Relaxed structures from a DFT study of interstitial H near the interface of amorphous HfO2 on amorphous In2O3

They can include metastable forms and reference structures, such as a clean host or a free molecule. Learned potentials proposed many of the starting structures, and made any amorphous part.

A periodic cell (HHf40In52O158, net moment 1 μB), relaxed in r2SCAN:
251
Lattice="11 0 0 0 11 0 0 0 26.2338" pbc="T T T"
O 10.886 9.486 0.004
Hf 7.716 8.129 0.235
O 5.833 9.476 0.246
Hf 5.52 5.522 0.306
O 9.524 7.154 0.284
O 10.967 4.568 0.401
O 3.832 6.486 0.518
O 1.059 0.845 0.55
In 9.831 0.225 0.652
O 7.732 0.845 0.737
In 1.763 5.706 0.675
O 2.707 3.689 0.982
O 2.787 9.712 1.102
In 5.726 0.356 1.386
In 0.749 2.902 1.382
In 4.296 8.315 1.426
O 3.781 1.294 1.586
O 6.443 7.207 1.614
O 8.662 9.342 1.671
O 9.887 1.998 1.881
In 10.725 8.361 1.913
In 7.924 2.913 2.033
O 5.563 4.642 2.078
O 1.532 7.324 2.1
In 2.12 0.18 2.448
O 6.103 2.048 2.609
In 4.189 3.101 2.683
O 1.012 4.82 2.86
O 8.24 4.793 2.971
O 0.181 10.239 3.051
O 5.616 10.201 3.225
O 1.358 1.994 3.268
In 6.47 5.987 3.437
O 4.264 7.529 3.408
In 7.494 9.249 3.356
In 10.133 5.381 3.579
In 2.363 6.498 3.811
O 10.067 7.503 3.761
In 10.273 1.478 3.917
O 8.24 2.077 4.083
O 3.501 4.553 4.154
O 7.182 7.614 4.48
O 2.668 10.607 4.494
In 6.335 1.009 4.56
O 4.351 2.043 4.635
In 1.58 3.649 4.626
O 10.437 3.48 4.757
In 4.231 9.098 4.847
O 7.897 10.514 4.942
In 0.773 9.631 5.027
O 2.234 8.106 5.292
O 6.401 5.059 5.402
In 8.282 3.64 5.515
O 9.214 5.538 5.636
O 1.302 5.631 5.559
O 10.705 0.522 5.696
In 8.966 7.57 5.657
In 4.783 3.764 5.807
In 3.201 0.918 6.125
O 6.688 2.44 6.22
O 5.096 10.734 6.163
O 1.839 2.609 6.417
O 10.363 8.953 6.486
O 4.609 7.955 6.638
In 8.983 10.599 6.683
In 10.769 4.99 6.946
In 2.625 6.804 7.002
In 6.017 6.383 7.136
O 4.164 5.243 7.242
O 7.571 7.956 7.175
In 0.323 1.654 7.51
O 4.21 2.38 7.465
O 9.658 3.182 7.451
O 1.879 10.948 7.624
In 6.014 1.417 7.875
In 5.725 9.381 7.859
O 1.539 5.083 8.145
O 7.411 10.807 8.123
O 10.041 6.503 8.238
O 10.126 0.177 8.413
In 2.975 3.688 8.518
O 7.287 5.202 8.608
O 1.682 7.791 8.586
In 0.394 9.396 8.581
O 4.715 0.009 9.016
In 8.258 7.238 9.076
O 5.946 7.696 9.1
O 1.504 2.235 9.341
In 8.709 3.589 9.345
In 2.693 0.423 9.582
O 6.63 2.437 9.608
In 0.635 6.185 9.643
O 9.59 8.918 9.715
In 8.642 10.865 10.028
O 10.388 4.53 10.128
O 4.041 4.206 10.191
In 6.033 4.513 10.174
O 1.362 10.119 10.532
O 9.34 1.88 10.618
In 5.57 0.92 10.851
O 6.605 10.055 10.904
In 0.37 2.955 11.025
In 5.63 8.04 11.136
O 3.544 7.44 11.212
O 7.917 7.363 11.18
O 3.595 1.181 11.374
O 7.813 4.293 11.355
O 0.464 7.178 11.44
O 1.694 4.705 11.598
O 5.719 5.949 11.706
In 9.69 8.301 11.816
In 1.994 8.621 11.843
H 1.207 0.662 12.033
In 3.659 5.433 11.954
O 8.972 10.3 12.125
In 8.315 2.604 12.435
O 6.703 1.276 12.518
O 1.055 1.485 12.543
In 7.624 5.931 12.725
O 10.314 3.593 12.899
In 0.178 5.497 12.861
In 3.112 2.296 13.104
O 4.565 3.719 13.109
In 7.036 10.29 13.127
O 5.823 8.611 13.205
O 0.187 8.99 13.346
O 9.499 6.763 13.401
O 3.127 9.01 13.556
In 10.094 10.699 13.824
O 9.261 1.571 14.043
O 7.263 3.473 14.244
O 1.706 3.706 14.212
O 3.961 6.059 14.152
O 3.662 0.948 14.601
Hf 0.117 2.597 14.635
O 6.693 6.013 14.588
O 0.766 6.27 14.738
Hf 4.535 8.04 14.728
O 8.777 9.225 14.715
Hf 5.45 4.284 14.822
In 2.242 10.363 14.812
O 6.907 0.282 15.138
O 0.53 0.516 15.118
Hf 10.48 7.874 15.168
Hf 2.462 5.43 15.517
Hf 7.931 2.152 15.644
O 9.737 3.586 15.696
O 1.217 8.74 15.722
O 3.635 3.809 15.941
O 6.196 8.391 15.863
O 3.855 9.692 16.092
Hf 4.923 0.571 16.205
O 5.91 2.536 16.278
O 9.227 6.467 16.274
O 3.357 7.106 16.346
Hf 7.15 6.788 16.475
Hf 8.067 9.996 16.524
O 9.173 0.745 16.556
O 0.916 2.38 16.629
O 5.722 5.306 16.735
O 10.056 9.292 16.915
Hf 9.401 4.687 17.322
Hf 0.109 0.718 17.444
O 1.759 4.998 17.364
Hf 2.307 8.469 17.396
O 8.055 3.167 17.496
O 6.255 10.674 17.491
O 3.666 1.116 17.634
Hf 2.59 3.074 17.662
O 7.838 8.308 17.785
O 1.537 10.361 17.877
Hf 6.259 3.932 18.032
O 0.681 7.427 18.12
O 7.667 5.561 18.27
O 4.421 3.379 18.57
O 10.629 4.41 18.798
Hf 9.957 8.568 18.835
O 8.491 10.335 18.812
O 10.085 1.525 19.036
O 1.509 1.617 18.978
Hf 6.577 9.628 19.146
O 3.187 8.995 19.215
Hf 2.939 0.099 19.395
Hf 1.228 5.783 19.373
O 5.841 7.793 19.39
O 2.149 3.847 19.636
O 3.161 6.237 19.567
O 9.072 7.144 19.909
O 4.978 10.676 19.924
Hf 0.257 2.885 20.147
O 6.144 4.424 20.097
Hf 7.156 6.359 20.235
O 10.524 9.869 20.248
Hf 8.952 0.552 20.431
Hf 4.11 3.611 20.54
Hf 4.036 7.619 20.54
O 7.219 1.754 20.588
O 0.517 7.388 20.637
O 3.675 1.651 20.799
O 7.208 10.195 21.057
O 0.31 4.872 21.18
O 1.946 10.696 21.221
O 9.6 2.437 21.341
O 8.449 5.085 21.297
O 5.494 6.607 21.533
Hf 5.647 0.727 21.558
Hf 7.466 3.441 21.837
Hf 9.917 6.489 21.846
Hf 0.869 9.047 21.75
O 1.108 2.423 21.994
O 3.22 4.686 21.969
O 7.815 7.552 21.99
O 2.793 8.003 22.072
O 5.392 2.8 22.156
O 9.342 0.076 22.373
O 10.025 8.484 22.641
O 4.267 10.873 22.728
Hf 2.499 1.027 22.824
Hf 8.059 9.517 22.89
Hf 1.339 4.41 23.024
O 6.481 4.741 23.197
O 0.647 6.414 23.21
Hf 10.249 1.737 23.292
Hf 6.531 6.76 23.404
O 6.794 0.279 23.498
O 8.234 2.725 23.508
Hf 4.456 4.374 23.62
O 6.17 8.792 23.634
O 0.837 0.546 23.824
O 3.008 2.794 23.805
O 1.165 8.987 23.838
O 9.196 6.25 23.893
O 10.771 3.612 23.998
O 4.607 6.401 24.025
Hf 2.638 7.269 24.055
O 2.53 5.194 24.479
Hf 5.043 10.267 24.548
Hf 10.476 7.839 24.703
O 8.582 8.977 24.8
O 3.162 0.418 24.859
O 3.526 8.895 24.926
O 9.379 1.069 25.017
Hf 7.451 1.733 25.11
In 9.4 4.706 25.305
O 6.924 6.521 25.435
O 4.984 3.874 25.515
Hf 1.783 10.1 25.548
O 5.498 1.115 25.564
O 1.262 7.301 25.617
In 3.552 2.239 25.875
O 7.862 3.545 26.159

A periodic cell (HHf40In52O158, charge +1), relaxed in r2SCAN:
251
Lattice="11 0 0 0 11 0 0 0 26.2338" pbc="T T T"
Hf 7.711 8.14 0.196
Hf 5.635 5.439 0.297
O 9.516 7.172 0.271
O 5.811 9.479 0.269
O 10.955 4.574 0.401
In 1.811 5.663 0.482
O 3.92 6.395 0.476
In 9.802 0.244 0.647
O 1.024 0.844 0.58
O 7.689 0.908 0.749
O 2.679 3.677 0.991
O 2.749 9.678 1.119
In 4.259 8.265 1.298
In 5.677 0.357 1.393
In 0.716 2.914 1.422
O 3.731 1.284 1.6
O 6.503 7.151 1.575
O 8.659 9.385 1.629
O 9.861 2.001 1.926
In 10.743 8.321 1.86
In 7.877 2.884 2.029
O 1.515 7.189 2.01
O 5.573 4.596 2.094
In 2.078 0.157 2.459
O 6.06 2.024 2.647
In 4.165 3.081 2.689
O 0.945 4.703 2.911
O 0.206 10.132 3.064
O 8.174 4.716 3.163
O 5.595 10.205 3.239
O 1.295 1.945 3.317
O 4.29 7.47 3.324
In 7.488 9.288 3.292
In 6.281 6.074 3.421
In 10.123 5.357 3.6
In 2.347 6.424 3.723
O 10.018 7.455 3.69
In 10.228 1.484 3.979
O 8.202 2.028 4.079
O 3.463 4.549 4.145
O 7.112 7.669 4.426
O 2.67 10.582 4.507
In 6.299 0.993 4.587
O 4.295 2.055 4.654
In 1.564 3.586 4.658
In 4.234 9.074 4.762
O 10.379 3.468 4.909
O 7.909 10.483 4.925
In 0.793 9.6 5.05
O 2.239 8.036 5.181
In 8.104 3.783 5.269
O 6.294 5.134 5.358
O 1.26 5.598 5.53
In 8.9 7.587 5.536
O 10.703 0.463 5.71
O 9.185 5.567 5.72
In 4.729 3.779 5.824
O 5.098 10.738 6.101
In 3.209 0.872 6.165
O 6.659 2.521 6.184
O 1.828 2.541 6.448
O 10.347 8.866 6.476
O 4.585 7.992 6.58
In 8.974 10.552 6.673
In 10.768 4.848 6.892
In 2.618 6.738 6.897
In 5.975 6.436 7.115
O 7.593 7.941 7.125
O 4.161 5.269 7.257
O 4.213 2.408 7.449
In 0.36 1.554 7.578
O 1.885 10.826 7.614
O 9.89 3.139 7.761
In 5.67 9.463 7.81
In 6.049 1.528 7.896
O 7.376 10.874 8.037
O 1.564 4.973 8.085
O 10.089 0.129 8.412
O 1.603 7.698 8.442
In 2.901 3.519 8.594
O 7.185 5.263 8.561
O 9.882 5.935 8.632
In 0.299 9.314 8.578
O 4.709 0.07 8.948
In 8.198 7.229 9.031
O 5.908 7.788 9.039
O 1.556 1.989 9.423
In 9.122 4.039 9.498
In 0.845 6.112 9.64
O 9.391 8.922 9.578
In 2.705 0.059 9.689
O 6.486 2.451 9.69
In 8.565 10.928 9.968
In 6.003 4.501 10.086
O 3.967 4.116 10.26
O 1.159 9.892 10.452
O 9.282 1.94 10.596
O 0.045 4.362 10.584
O 6.683 10.206 10.846
In 5.504 0.981 10.868
O 3.772 9.07 10.982
In 0.297 2.358 11.118
In 5.766 8.214 11.076
O 0.043 7.205 11.163
O 7.792 7.39 11.157
O 7.882 4.419 11.251
O 3.533 1.035 11.419
O 5.6 6.05 11.584
O 2.118 6.18 11.646
In 9.524 8.388 11.743
In 1.816 8.36 11.832
H 3.879 9.568 11.814
In 3.788 5.191 12.128
O 8.972 10.376 12.109
In 8.288 2.69 12.431
O 6.675 1.372 12.523
In 0.137 5.458 12.584
In 7.541 5.964 12.731
O 0.931 1.371 12.826
O 10.242 3.61 12.933
In 3.046 2.136 13.133
O 4.592 3.54 13.141
O 5.821 8.758 13.183
O 0.164 8.917 13.219
In 7.073 10.431 13.178
O 9.434 6.765 13.307
O 3.05 8.781 13.543
In 10.277 10.764 13.683
O 1.745 3.765 13.943
O 9.256 1.568 14.019
O 7.279 3.631 14.181
O 4.034 5.964 14.177
O 0.759 6.208 14.51
O 3.667 0.822 14.576
Hf 0.158 2.592 14.562
O 6.607 6.148 14.561
Hf 4.588 7.993 14.732
In 2.212 10.259 14.748
O 8.954 9.301 14.827
Hf 5.426 4.302 14.859
Hf 10.454 7.743 14.939
O 6.941 0.336 15.144
O 0.536 0.466 15.195
Hf 2.406 5.435 15.447
Hf 7.957 2.24 15.59
O 9.737 3.61 15.655
O 1.065 8.695 15.7
O 3.575 3.815 15.89
O 6.179 8.425 15.902
O 3.834 9.653 16.045
Hf 4.931 0.568 16.187
O 5.907 2.591 16.21
O 9.244 6.484 16.189
O 3.292 7.115 16.252
O 0.952 2.436 16.53
Hf 7.187 6.865 16.483
O 9.145 0.931 16.584
Hf 8.177 10.136 16.579
O 5.736 5.355 16.713
O 10.177 9.771 17.23
Hf 9.417 4.707 17.266
O 1.708 5.043 17.304
Hf 2.274 8.498 17.333
Hf 0.105 0.699 17.416
O 8.038 3.24 17.46
O 6.243 10.673 17.459
O 3.707 1.171 17.61
Hf 2.561 3.095 17.623
O 8.009 8.374 17.724
O 1.655 10.414 17.795
Hf 6.259 3.993 18.025
O 0.652 7.468 18.107
O 7.681 5.626 18.247
O 4.402 3.464 18.527
O 10.611 4.433 18.777
O 1.498 1.641 18.927
Hf 10.008 8.623 18.882
O 8.369 10.447 18.877
O 10.083 1.541 19.057
Hf 6.535 9.677 19.144
O 3.193 9.004 19.151
Hf 2.934 0.129 19.342
Hf 1.198 5.813 19.338
O 5.862 7.805 19.302
O 3.14 6.237 19.544
O 2.117 3.875 19.601
O 9.041 7.206 19.935
O 4.95 10.719 19.905
Hf 0.233 2.91 20.12
O 6.141 4.462 20.082
Hf 7.159 6.399 20.212
O 10.496 9.938 20.293
Hf 8.916 0.618 20.443
Hf 4.081 3.666 20.499
Hf 4.021 7.648 20.47
O 7.184 1.809 20.608
O 0.483 7.457 20.59
O 3.673 1.705 20.762
O 7.125 10.234 21.102
O 0.289 4.922 21.157
O 1.948 10.737 21.188
O 8.433 5.131 21.302
O 9.569 2.502 21.354
Hf 5.605 0.783 21.539
O 5.482 6.665 21.474
Hf 0.86 9.099 21.731
Hf 7.443 3.495 21.844
Hf 9.902 6.536 21.83
O 1.087 2.463 21.973
O 3.188 4.716 21.959
O 7.794 7.594 22.013
O 2.792 8.061 22.008
O 5.357 2.86 22.155
O 9.289 0.136 22.398
O 10.015 8.529 22.636
O 4.247 10.928 22.735
Hf 2.456 1.06 22.807
Hf 8.037 9.557 22.887
Hf 1.316 4.445 22.989
O 6.448 4.796 23.191
O 0.687 6.48 23.151
Hf 10.217 1.787 23.294
Hf 6.446 6.821 23.358
O 8.203 2.809 23.544
O 6.771 0.341 23.551
Hf 4.432 4.386 23.594
O 6.148 8.846 23.654
O 0.797 0.593 23.808
O 2.977 2.816 23.798
O 1.173 9.045 23.807
O 9.265 6.276 23.898
O 4.53 6.436 23.917
O 10.761 3.658 23.989
Hf 2.616 7.311 23.977
O 2.481 5.222 24.497
Hf 5.016 10.314 24.542
Hf 10.468 7.879 24.673
O 8.583 9.021 24.795
O 3.117 0.43 24.863
O 3.521 8.9 24.938
O 9.346 1.153 25.046
Hf 7.403 1.77 25.102
In 9.384 4.725 25.3
O 6.903 6.559 25.372
O 4.964 3.862 25.485
O 5.452 1.134 25.597
O 1.268 7.368 25.582
Hf 1.766 10.093 25.553
In 3.51 2.246 25.869
O 7.771 3.661 26.206
O 10.866 9.506 26.227

A periodic cell (HHf40In52O158, charge -1), relaxed in r2SCAN:
251
Lattice="11 0 0 0 11 0 0 0 26.2338" pbc="T T T"
O 9.517 7.14 0.246
Hf 7.707 8.143 0.219
O 5.845 9.48 0.215
Hf 5.523 5.53 0.308
O 10.99 4.58 0.389
O 1.059 0.842 0.546
O 3.844 6.506 0.51
In 9.837 0.236 0.643
O 7.734 0.849 0.726
In 1.78 5.721 0.653
O 2.713 3.696 0.975
O 2.795 9.7 1.093
In 5.729 0.356 1.374
In 0.755 2.917 1.398
In 4.323 8.325 1.455
O 3.779 1.29 1.574
O 6.441 7.215 1.609
O 8.662 9.326 1.657
O 9.887 2.006 1.876
In 10.719 8.35 1.907
In 7.922 2.919 2.036
O 5.561 4.632 2.069
O 1.521 7.305 2.1
In 2.121 0.168 2.444
O 6.104 2.038 2.605
In 4.189 3.088 2.687
O 1.014 4.793 2.867
O 8.255 4.824 2.892
O 0.177 10.223 3.033
O 5.593 10.155 3.172
O 1.357 1.976 3.266
In 7.476 9.223 3.338
In 6.48 5.96 3.432
O 4.257 7.492 3.411
In 10.133 5.351 3.59
O 10.061 7.479 3.749
In 2.354 6.47 3.814
In 10.263 1.462 3.912
O 8.232 2.088 4.085
O 3.503 4.522 4.162
O 7.165 7.595 4.478
O 2.665 10.574 4.474
In 6.331 0.99 4.559
O 4.35 2.005 4.631
In 1.583 3.62 4.64
O 10.438 3.457 4.757
In 4.217 9.056 4.852
O 7.895 10.505 4.905
In 0.771 9.608 5.015
O 2.225 8.076 5.303
O 6.413 5.007 5.384
In 8.291 3.595 5.576
O 9.215 5.509 5.648
O 1.302 5.6 5.566
In 8.96 7.544 5.634
O 10.7 0.492 5.682
In 4.787 3.718 5.815
In 3.197 0.871 6.122
O 5.085 10.68 6.147
O 6.679 2.395 6.239
O 1.838 2.57 6.426
O 10.36 8.916 6.48
O 4.606 7.9 6.636
In 8.975 10.572 6.66
In 10.777 4.952 6.963
In 2.63 6.754 7.015
In 6.022 6.336 7.107
O 7.568 7.903 7.17
O 4.181 5.188 7.256
O 9.645 3.135 7.439
In 0.327 1.603 7.521
O 4.205 2.321 7.473
O 1.875 10.901 7.61
In 6.008 1.373 7.902
In 5.71 9.335 7.853
O 1.555 5.033 8.147
O 7.4 10.76 8.099
O 10.104 6.476 8.259
O 10.12 0.122 8.399
In 2.966 3.62 8.523
In 0.379 9.292 8.542
O 7.305 5.161 8.585
O 1.734 7.719 8.646
In 8.297 7.167 9.035
O 4.713 10.944 9.043
O 5.924 7.646 9.107
In 8.706 3.512 9.347
O 1.498 2.191 9.373
In 2.667 0.371 9.587
O 6.621 2.4 9.634
In 0.671 6.091 9.698
O 9.564 8.854 9.701
In 8.645 10.823 9.987
O 10.408 4.429 10.085
In 6.031 4.514 10.143
O 4.037 4.19 10.194
O 1.286 10.059 10.437
O 9.339 1.827 10.662
In 5.58 0.839 10.879
O 6.705 10.027 10.9
In 0.351 2.888 11.091
In 5.868 8.038 11.132
O 7.93 7.252 11.165
O 7.786 4.272 11.338
O 3.59 1.091 11.377
O 3.557 7.532 11.432
O 0.443 7.175 11.46
O 1.673 4.762 11.563
O 5.683 5.938 11.723
In 9.646 8.271 11.811
In 1.82 8.73 11.889
In 3.662 5.304 11.998
O 9.027 10.292 12.077
H 3.824 7.81 12.328
In 8.269 2.594 12.437
O 6.705 1.212 12.547
O 0.948 1.596 12.763
In 7.643 5.839 12.771
O 10.228 3.686 12.908
In 0.195 5.524 12.935
In 3.04 2.195 13.058
O 4.47 3.656 13.164
O 5.785 8.661 13.195
In 7.172 10.268 13.231
In 10.476 0.028 13.325
O 0.173 9.069 13.328
O 9.47 6.805 13.415
O 3.084 9.003 13.563
O 9.255 1.583 14.036
O 7.218 3.535 14.209
O 1.612 3.931 14.245
O 3.949 6.092 14.154
O 3.642 0.982 14.627
Hf 0.13 2.667 14.615
O 6.664 6.063 14.595
O 8.716 9.284 14.693
Hf 5.397 4.327 14.84
O 0.753 6.432 14.751
Hf 4.537 8.096 14.799
In 2.236 10.407 14.849
Hf 10.424 8.033 15.143
O 6.893 0.361 15.165
O 0.499 0.543 15.151
Hf 2.409 5.507 15.522
Hf 7.942 2.215 15.625
O 9.693 3.641 15.676
O 1.203 8.811 15.741
O 6.191 8.446 15.88
O 3.596 3.874 15.952
O 3.871 9.741 16.087
Hf 4.932 0.634 16.21
O 5.897 2.609 16.268
O 9.224 6.533 16.272
O 3.35 7.174 16.357
Hf 7.161 6.84 16.473
Hf 8.079 10.077 16.493
O 9.14 0.834 16.598
O 0.903 2.449 16.615
O 5.707 5.365 16.735
O 10.047 9.37 16.898
Hf 9.4 4.742 17.305
Hf 0.096 0.764 17.401
O 1.725 5.064 17.372
Hf 2.263 8.507 17.416
O 8.042 3.233 17.488
O 6.244 10.72 17.491
O 3.665 1.171 17.636
Hf 2.572 3.134 17.659
O 7.845 8.368 17.776
O 1.529 10.411 17.873
Hf 6.249 3.988 18.025
O 0.649 7.483 18.143
O 7.659 5.618 18.259
O 4.408 3.437 18.563
O 10.611 4.448 18.8
Hf 9.913 8.621 18.816
O 8.485 10.381 18.813
O 10.089 1.554 19.037
O 1.504 1.67 18.96
Hf 6.573 9.668 19.13
O 3.173 9.044 19.213
Hf 2.93 0.149 19.383
Hf 1.207 5.824 19.385
O 5.838 7.83 19.372
O 2.138 3.895 19.636
O 3.141 6.293 19.556
O 9.071 7.182 19.901
O 4.97 10.71 19.919
Hf 0.247 2.919 20.138
O 6.14 4.462 20.092
Hf 7.151 6.398 20.23
O 10.508 9.89 20.246
Hf 8.949 0.591 20.426
Hf 4.103 3.645 20.536
Hf 4.032 7.665 20.528
O 7.21 1.785 20.579
O 0.524 7.407 20.664
O 3.666 1.689 20.789
O 7.2 10.226 21.05
O 0.298 4.901 21.185
O 1.933 10.736 21.209
O 9.59 2.475 21.335
O 8.443 5.118 21.282
O 5.488 6.648 21.518
Hf 5.643 0.755 21.552
Hf 0.859 9.084 21.742
Hf 7.461 3.471 21.826
Hf 9.909 6.518 21.845
O 1.099 2.457 21.989
O 3.21 4.717 21.965
O 7.81 7.581 21.98
O 5.385 2.829 22.146
O 2.792 8.04 22.062
O 9.335 0.108 22.367
O 10.019 8.514 22.637
O 4.258 10.905 22.718
Hf 2.486 1.053 22.82
Hf 8.053 9.547 22.881
Hf 1.326 4.434 23.026
O 6.473 4.769 23.179
O 0.635 6.437 23.223
Hf 10.238 1.772 23.288
Hf 6.527 6.785 23.394
O 6.787 0.3 23.488
O 8.215 2.737 23.492
Hf 4.449 4.398 23.613
O 6.162 8.815 23.614
O 0.823 0.578 23.811
O 3 2.817 23.801
O 1.163 9.016 23.825
O 9.181 6.274 23.875
O 10.75 3.648 23.994
O 4.599 6.426 24.002
Hf 2.636 7.295 24.039
O 2.525 5.218 24.478
Hf 5.039 10.287 24.537
Hf 10.475 7.862 24.691
O 8.573 8.996 24.789
O 3.151 0.433 24.853
O 3.528 8.916 24.902
O 9.376 1.095 25.011
Hf 7.449 1.759 25.109
In 9.398 4.766 25.335
O 6.916 6.532 25.422
O 4.985 3.891 25.501
O 5.495 1.131 25.556
O 1.273 7.34 25.611
Hf 1.786 10.101 25.554
In 3.551 2.25 25.871
O 7.863 3.563 26.151
O 10.877 9.49 26.224

A periodic cell (HHf40In52O158, charge +1), relaxed in r2SCAN:
251
Lattice="11 0 0 0 11 0 0 0 26.2338" pbc="T T T"
O 10.891 9.491 0.013
Hf 7.721 8.137 0.221
Hf 5.516 5.518 0.281
O 9.525 7.168 0.298
O 5.834 9.486 0.257
O 10.944 4.575 0.433
O 3.83 6.481 0.519
In 9.828 0.226 0.646
O 1.06 0.845 0.561
In 1.765 5.696 0.643
O 7.723 0.868 0.75
O 2.696 3.69 0.989
O 2.783 9.702 1.118
In 5.708 0.365 1.381
In 0.746 2.899 1.392
In 4.297 8.311 1.407
O 3.767 1.297 1.588
O 6.44 7.219 1.609
O 8.665 9.359 1.666
O 9.896 1.988 1.892
In 10.73 8.355 1.9
In 7.916 2.868 2.014
O 5.541 4.647 2.066
O 1.522 7.292 2.101
In 2.113 0.176 2.451
O 6.079 2.051 2.624
In 4.173 3.104 2.684
O 1.001 4.792 2.891
O 8.184 4.705 3.124
O 0.192 10.213 3.075
O 5.598 10.201 3.224
O 1.35 1.981 3.289
In 7.477 9.252 3.327
In 6.372 6.026 3.422
O 4.27 7.506 3.405
In 10.127 5.361 3.569
O 10.047 7.468 3.73
In 2.345 6.478 3.812
In 10.274 1.455 3.931
O 8.236 1.996 4.054
O 3.478 4.562 4.166
O 7.17 7.617 4.455
O 2.674 10.6 4.505
In 6.311 0.998 4.559
O 4.318 2.062 4.639
In 1.563 3.625 4.653
O 10.407 3.464 4.777
In 4.224 9.096 4.828
O 7.882 10.476 4.939
In 0.796 9.632 5.049
In 8.198 3.706 5.313
O 2.23 8.077 5.298
O 6.335 5.116 5.382
O 1.289 5.606 5.587
In 8.963 7.561 5.603
O 10.715 0.497 5.709
O 9.205 5.531 5.659
In 4.748 3.798 5.814
In 3.204 0.917 6.145
O 5.096 10.762 6.129
O 6.679 2.501 6.159
O 1.817 2.578 6.449
O 10.376 8.913 6.48
O 4.603 8.012 6.63
In 8.985 10.576 6.659
In 10.745 4.92 6.955
In 2.601 6.763 7.016
In 6.008 6.455 7.086
O 7.605 7.963 7.136
O 4.181 5.284 7.295
O 4.223 2.43 7.431
O 9.72 3.129 7.545
In 0.331 1.601 7.572
O 1.904 10.899 7.626
In 6.049 1.502 7.847
In 5.705 9.465 7.843
O 7.406 10.86 8.052
O 1.533 5.002 8.162
O 10.063 6.425 8.29
O 10.111 0.113 8.404
In 2.929 3.587 8.563
O 7.277 5.246 8.585
O 1.707 7.706 8.648
In 0.353 9.287 8.566
O 4.747 0.137 8.967
In 8.266 7.222 9.026
O 5.951 7.756 9.042
O 1.51 2.138 9.419
In 8.687 3.593 9.362
In 2.687 0.246 9.646
O 6.659 2.536 9.567
In 0.637 6.06 9.698
O 9.531 8.858 9.683
In 8.652 10.877 9.996
In 5.968 4.649 10.099
O 4.056 3.999 10.244
O 10.354 4.461 10.24
O 1.14 10.082 10.438
O 9.283 1.894 10.659
In 5.604 1.021 10.835
O 6.72 10.197 10.816
O 3.789 9.141 10.912
In 0.306 2.811 11.109
In 5.779 8.236 11.06
O 7.835 7.362 11.158
O 3.615 0.996 11.424
O 7.63 4.394 11.412
O 0.493 7.198 11.437
O 1.665 4.791 11.519
O 5.385 6.149 11.557
H 3.984 9.817 11.587
In 9.656 8.292 11.787
In 1.867 8.741 11.854
In 3.631 5.104 12.077
O 9.037 10.304 12.051
O 6.718 1.321 12.526
In 8.27 2.718 12.486
O 0.927 1.54 12.766
In 7.493 6.019 12.758
O 10.235 3.66 12.925
In 0.142 5.514 12.883
In 3.01 2.102 13.103
O 5.851 8.74 13.149
O 4.52 3.516 13.166
In 7.174 10.367 13.189
O 0.217 9.024 13.315
O 9.427 6.811 13.352
In 10.358 10.903 13.512
O 3.097 8.818 13.552
O 9.244 1.583 14.041
O 3.863 5.976 14.077
O 1.664 3.838 14.189
O 7.254 3.576 14.302
O 6.422 6.148 14.526
O 3.654 0.857 14.608
Hf 0.154 2.611 14.61
O 8.83 9.377 14.628
O 0.692 6.322 14.743
Hf 4.63 7.949 14.675
In 2.259 10.275 14.816
Hf 5.382 4.24 14.873
Hf 10.43 7.975 15.137
O 6.907 0.327 15.152
O 0.548 0.485 15.169
Hf 2.385 5.447 15.507
Hf 7.96 2.166 15.658
O 9.729 3.58 15.703
O 1.21 8.718 15.737
O 6.276 8.443 15.803
O 3.596 3.818 15.946
O 3.893 9.64 16.075
Hf 4.936 0.535 16.212
O 9.146 6.464 16.2
O 5.907 2.541 16.285
O 3.398 7.09 16.289
Hf 7.143 6.813 16.503
Hf 8.085 10.004 16.485
O 9.173 0.756 16.594
O 0.941 2.412 16.602
O 5.752 5.282 16.725
O 10.009 9.196 16.881
Hf 9.4 4.698 17.304
Hf 0.139 0.744 17.411
O 1.748 5.014 17.375
Hf 2.341 8.448 17.38
O 8.07 3.172 17.518
O 6.275 10.673 17.492
O 3.671 1.105 17.627
Hf 2.594 3.085 17.668
O 7.799 8.307 17.789
O 1.52 10.338 17.872
Hf 6.276 3.925 18.049
O 0.703 7.431 18.129
O 7.667 5.572 18.278
O 4.427 3.384 18.569
O 10.623 4.418 18.793
Hf 9.981 8.569 18.85
O 8.522 10.31 18.814
O 10.101 1.523 19.038
O 1.517 1.623 18.956
Hf 6.597 9.621 19.139
O 3.194 8.991 19.202
Hf 2.941 0.095 19.382
Hf 1.228 5.787 19.375
O 5.838 7.792 19.396
O 2.149 3.849 19.642
O 3.166 6.237 19.568
O 9.077 7.157 19.908
O 4.981 10.672 19.914
Hf 0.253 2.89 20.139
O 6.148 4.428 20.107
Hf 7.158 6.364 20.24
O 10.537 9.873 20.265
Hf 8.964 0.552 20.422
Hf 4.109 3.616 20.539
Hf 4.039 7.623 20.54
O 7.223 1.756 20.584
O 0.516 7.396 20.64
O 3.681 1.652 20.79
O 7.213 10.198 21.056
O 0.308 4.876 21.185
O 1.958 10.696 21.219
O 9.599 2.445 21.343
O 8.452 5.092 21.301
Hf 5.646 0.729 21.538
O 5.494 6.61 21.543
Hf 7.473 3.442 21.834
Hf 9.922 6.492 21.848
Hf 0.874 9.053 21.754
O 1.107 2.422 21.992
O 3.222 4.691 21.976
O 7.819 7.555 21.994
O 2.799 8.004 22.078
O 5.394 2.802 22.154
O 9.344 0.083 22.373
O 10.029 8.487 22.648
O 4.276 10.88 22.729
Hf 2.5 1.026 22.817
Hf 8.064 9.522 22.887
Hf 1.343 4.41 23.022
O 6.487 4.739 23.205
O 0.653 6.417 23.215
Hf 10.254 1.737 23.288
Hf 6.534 6.759 23.402
O 6.803 0.283 23.508
O 8.243 2.744 23.519
Hf 4.462 4.367 23.614
O 6.179 8.792 23.647
O 0.839 0.545 23.824
O 3.007 2.793 23.804
O 1.171 8.988 23.844
O 9.205 6.25 23.902
O 10.786 3.605 24.014
O 4.614 6.39 24.046
Hf 2.643 7.269 24.054
O 2.524 5.194 24.492
Hf 5.047 10.273 24.542
Hf 10.479 7.839 24.702
O 8.593 8.988 24.803
O 3.161 0.415 24.861
O 3.533 8.892 24.938
O 9.374 1.07 25.019
Hf 7.448 1.731 25.097
In 9.402 4.689 25.293
O 6.932 6.525 25.437
O 4.977 3.863 25.515
Hf 1.788 10.095 25.547
O 5.495 1.117 25.566
O 1.265 7.312 25.621
In 3.54 2.239 25.871
O 7.858 3.553 26.173
